{"formula": "low-density amorphous InGaZnO4 (4.75 g/cm³)", "case": "Zn atom (neighbours O at 1.89, 1.95, 1.99 and 2.10 Å; nearest metal In at 2.98 Å; 3.66 Å from the defect) at an O vacancy holding two H (charge +1; as two H on metals; the missing O was bonded to 2 In and 1 Ga; nearest metals Ga at 1.7 Å, In at 2.0 Å, In at 2.4 Å, Ga at 3.3 Å and Zn at 3.9 Å)", "xc": "LAK on r2SCAN geometries", "remark": "a learned potential made the glass; the structure isn't a minimum in HSE06; the isotropic part lacks core polarization; this form is never the stable one in HSE06", "isotropic ⁶⁷Zn hyperfine coupling constant [MHz]": -1.5, "smallest-magnitude ⁶⁷Zn A-tensor principal component [MHz]": 0.7, "principal value of A(⁶⁷Zn) with the second-largest magnitude [MHz]": -2.4, "⁶⁷Zn HFC tensor principal value of greatest magnitude [MHz]": -2.9}
{"formula": "Ga-Zn-O in the amorphous phase (Ga:Zn at. ratio 1:2)", "case": "Zn atom (neighbours O at 1.86, 1.93 and 1.94 Å; nearest metal Ga at 2.84 Å; 2.45 Å from the defect) at an O vacancy (charge +1; the missing O was bonded to 4 Zn; nearest metals Zn at 1.8 Å, Zn at 2.4 Å, Zn at 2.5 Å, Zn at 2.5 Å and Ga at 3.2 Å)", "xc": "HSE06 on r2SCAN geometries", "remark": "not checked against measurements; a learned potential made the glass; the isotropic part lacks core polarization; this form is never the stable one in HSE06", "isotropic ⁶⁷Zn hyperfine coupling constant [MHz]": 24.6, "smallest-magnitude ⁶⁷Zn A-tensor principal component [MHz]": 22.3, "principal value of A(⁶⁷Zn) with the second-largest magnitude [MHz]": 22.8, "⁶⁷Zn HFC tensor principal value of greatest magnitude [MHz]": 28.6}
{"formula": "Ga-Zn-O in the amorphous phase (Ga:Zn at. ratio 1:5)", "case": "Zn atom (neighbours O at 1.95, 2.00, 2.05 and 2.07 Å; nearest metal Zn at 2.74 Å; 3.98 Å from the defect) at an O vacancy (charge +1; the missing O was bonded to 4 Zn; nearest metals Zn at 1.8 Å, Zn at 2.1 Å, Zn at 2.3 Å, Zn at 2.5 Å and Zn at 3.4 Å)", "xc": "HSE06 on r2SCAN geometries", "remark": "not checked against measurements; a learned potential made the glass; the isotropic part lacks core polarization; this form is never the stable one in HSE06", "isotropic ⁶⁷Zn hyperfine coupling constant [MHz]": 11.2, "smallest-magnitude ⁶⁷Zn A-tensor principal component [MHz]": 10.7, "principal value of A(⁶⁷Zn) with the second-largest magnitude [MHz]": 10.9, "⁶⁷Zn HFC tensor principal value of greatest magnitude [MHz]": 11.9}
{"formula": "a-In–Ga–Zn–O with cation ratio In:Ga:Zn = 2:1:2", "case": "Zn atom (neighbours O at 1.91, 1.97 and 1.99 Å; H at 1.79 Å; nearest metal In at 2.94 Å; 1.79 Å from the defect) at an O vacancy holding two H (charge +1; as two H on metals; the missing O was bonded to 3 In and 1 Zn; nearest metals In at 2.0 Å, Zn at 2.1 Å, In at 2.3 Å, In at 2.5 Å and Zn at 3.6 Å)", "xc": "LAK on r2SCAN geometries", "remark": "a learned potential made the glass; the structure isn't a minimum in HSE06; the isotropic part lacks core polarization; this form is never the stable one in HSE06", "isotropic ⁶⁷Zn hyperfine coupling constant [MHz]": 0.0, "smallest-magnitude ⁶⁷Zn A-tensor principal component [MHz]": -0.9, "principal value of A(⁶⁷Zn) with the second-largest magnitude [MHz]": -2.4, "⁶⁷Zn HFC tensor principal value of greatest magnitude [MHz]": 3.2}